compound; symmetry; system; method; result
monoclinic MoWPt4; C2/m; (100) biaxial strain, ε = -0.8%; MGGAC; D(E) averaged from about 0.2 eV below to about 0.2 eV above E_F 0.541 states/eV per atom
monoclinic Cr3Hf2Ta3C8; P2/m; -; r2SCAN meta-GGA; net magnetization 0.42 μB per atom
monoclinic SrCaMg4O6; C2/m; -; HSE06 hybrid DFT; atomic volume 11.8 A^3/atom
tetragonal Ti2Co5NiAl4; I4/mmm; ε_[001] = +0.5%, uniaxial; r2SCAN meta-GGA; "D(E) averaged from about 0.4 eV below to about 0.4 eV above E_F 0.679 states/eV per atom; elastic strain energy 0.266 meV per atom; applied uniaxial stress (σ > 0 for tension) 0.761 GPa"
trigonal ScGaAlN3; P3m1; -; r2SCAN+rVV10; reciprocal of the direction-averaged inverse hole effective mass 0.686 m_e
trigonal MoSeTe; P-3m1; -; r2SCAN+D3(BJ); atomic volume 22.8 A^3/atom
rhombohedral LaClAt2; R3m; -; N12-SX; computed energy band gap 2.84 eV
Fe2PtAl3; P4/mmm; -1% uniaxial strain along [100]; DFT (PBEsol); net magnetization 0.08 μB per atom